DFT results

| Formula | Symmetry | Case | Functional | Remark | Substitution energy [eV] |
|---|---|---|---|---|---|
| K2ZrTaO6 | Fm-3m | Sn substituting for Zr, 1 in 4 | r2SCAN meta-GGA | - | 5.8 |
| stannite-type Cu2ZnSiTe4 | - | Re substituting for Cu (ReCu), substitution level 1/10 | TM | doubtful: it includes the strain energy of another functional's geometry | 3.9 |
| HfPd6Al | P4/mmm, No. 123 | Sc substituting for Hf (ScHf), substitution level 1/4 | r2SCAN meta-GGA | - | 0.1 |
| CaCo2SiP | I4mm, No. 107 | Rh substituting for Co (RhCo), substitution level 1/10 | r2SCAN meta-GGA | - | -0.7 |